| Compound | Symmetry | Functional | Remark | Top optical phonon [cm⁻¹] |
|---|---|---|---|---|
| MgIrNiGa | F-43m, cubic | DFT (r2SCAN) | without LO-TO splitting | 339 |